crystal  symmetry  system  theory  remark  result
4H-SiC  P63mc  B on Si's site next to interstitial O, in its lowest form at each charge  HSE06  not checked against measurements  change in defect formation energy at -1.5% volumetric strain under hydrostatic deformation, charge state -1, Fermi level at the VBM 66 meV; change in defect formation energy at +1.5% volumetric strain under hydrostatic deformation, charge state -1, Fermi level at the VBM -66 meV; E_form(ε_biax = -2%) − E_form(ε_biax = 0), (001) plane, q = -1, EF = EV 233 meV; E_form(ε_biax = +2%) − E_form(ε_biax = 0), (001) plane, q = -1, EF = EV -424 meV; strain-induced shift in formation energy for the lowest-energy defect orientation, uniaxial stress along [100], -1% strain, q = -1, EF = E_VBM -135 meV; strain-induced shift in formation energy for the lowest-energy defect orientation, uniaxial stress along [100], +1% strain, q = -1, EF = E_VBM -165 meV
MgO  Fm-3m  B on Mg's site next to interstitial H, in its lowest form at each charge  HSE06  not checked against measurements  formation energy relative to the unstrained crystal at -1.5% hydrostatic volume strain, defect charge 0 69 meV; formation energy relative to the unstrained crystal at +1.5% hydrostatic volume strain, defect charge 0 -72 meV; formation energy shift for q = 0 under -2% in-plane biaxial strain on (001), energetically preferred orientation 104 meV; formation energy shift for q = 0 under +2% in-plane biaxial strain on (001), energetically preferred orientation -150 meV; change in defect formation energy at -1% strain under uniaxial stress along [110] for charge state 0, most favorable orientation -10 meV; change in defect formation energy at +1% strain under uniaxial stress along [110] for charge state 0, most favorable orientation -68 meV
β-Ga2O3  -  V_Ga-N_O, lowest-energy configuration for each charge state  HSE06  not checked against measurements  change in defect formation energy at -1.5% volumetric strain under hydrostatic deformation, charge state +4, Fermi level at the VBM 80 meV; change in defect formation energy at +1.5% volumetric strain under hydrostatic deformation, charge state +4, Fermi level at the VBM -101 meV; E_form(ε_biax = -2%) − E_form(ε_biax = 0), (001) plane, q = +4, EF = EV -20 meV; E_form(ε_biax = +2%) − E_form(ε_biax = 0), (001) plane, q = +4, EF = EV 194 meV; change in defect formation energy at -1% strain under uniaxial stress along [100], charge state +4, Fermi level at the VBM 26 meV; change in defect formation energy at +1% strain under uniaxial stress along [100], charge state +4, Fermi level at the VBM -37 meV
bixbyite In2O3  Ia-3  Pt on In's site, in its lowest form at each charge  HSE06  not checked against measurements  change in defect formation energy at -1.5% volumetric strain under hydrostatic deformation, charge state +1, Fermi level at the VBM -92 meV; change in defect formation energy at +1.5% volumetric strain under hydrostatic deformation, charge state +1, Fermi level at the VBM 89 meV; E_f(ε) − E_f(0) for charge state q = +1 with EF at the VBM, biaxial strain ε = -2% in the (001) plane, most favorable orientation -88 meV; E_f(ε) − E_f(0) for charge state q = +1 with EF at the VBM, biaxial strain ε = +2% in the (001) plane, most favorable orientation 155 meV; strain-induced shift in formation energy for the lowest-energy defect orientation, uniaxial stress along [110], -1% strain, q = +1, EF = E_VBM -17 meV; strain-induced shift in formation energy for the lowest-energy defect orientation, uniaxial stress along [110], +1% strain, q = +1, EF = E_VBM 20 meV
cubic Y2O3  Ia-3  N_O center, lowest-energy configuration for each charge state  HSE06  the supercell may bias an open shell's anisotropy; not checked against measurements  formation energy relative to the unstrained crystal at -1.5% hydrostatic volume strain, defect charge 0 41 meV; formation energy relative to the unstrained crystal at +1.5% hydrostatic volume strain, defect charge 0 -40 meV; formation energy shift for q = 0 under -2% in-plane biaxial strain on (001), energetically preferred orientation 1 meV; formation energy shift for q = 0 under +2% in-plane biaxial strain on (001), energetically preferred orientation -79 meV; change in defect formation energy at -1% strain under uniaxial stress along [110] for charge state 0, most favorable orientation -6 meV; change in defect formation energy at +1% strain under uniaxial stress along [110] for charge state 0, most favorable orientation -31 meV
ordered Hf0.5Zr0.5O2  Pc  N_O-F_O, ordered alloy, ground-state structure in each charge state  HSE06  not checked against measurements  change in defect formation energy at -1.5% volumetric strain under hydrostatic deformation, charge state +2, Fermi level at the VBM 114 meV; change in defect formation energy at +1.5% volumetric strain under hydrostatic deformation, charge state +2, Fermi level at the VBM -124 meV; E_form(ε_biax = -2%) − E_form(ε_biax = 0), (001) plane, q = +2, EF = EV 151 meV; E_form(ε_biax = +2%) − E_form(ε_biax = 0), (001) plane, q = +2, EF = EV -184 meV; change in defect formation energy at -1% strain under uniaxial stress along [100], charge state +2, Fermi level at the VBM 11 meV; change in defect formation energy at +1% strain under uniaxial stress along [100], charge state +2, Fermi level at the VBM -14 meV
diamond cubic Si  -  Cu_i-In_Si, lowest-energy configuration for each charge state  HSE06  -  formation energy relative to the unstrained crystal at -1.5% hydrostatic volume strain, defect charge 0 161 meV; formation energy relative to the unstrained crystal at +1.5% hydrostatic volume strain, defect charge 0 -156 meV; formation energy shift for q = 0 under -2% in-plane biaxial strain on (001), energetically preferred orientation 248 meV; formation energy shift for q = 0 under +2% in-plane biaxial strain on (001), energetically preferred orientation -278 meV; change in defect formation energy at -1% strain under uniaxial stress along [110] for charge state 0, most favorable orientation 55 meV; change in defect formation energy at +1% strain under uniaxial stress along [110] for charge state 0, most favorable orientation -65 meV
α-Al2O3  R-3c  Mo_i center, lowest-energy configuration for each charge state  HSE06  not checked against measurements  formation energy relative to the unstrained crystal at -1.5% hydrostatic volume strain, defect charge 0 435 meV; formation energy relative to the unstrained crystal at +1.5% hydrostatic volume strain, defect charge 0 -428 meV; formation energy at -2% (001) biaxial strain relative to the unstrained crystal, q = 0 816 meV; formation energy at +2% (001) biaxial strain relative to the unstrained crystal, q = 0 -885 meV; change in defect formation energy at -1% strain under uniaxial stress along [100] for charge state 0, most favorable orientation 142 meV; change in defect formation energy at +1% strain under uniaxial stress along [100] for charge state 0, most favorable orientation -165 meV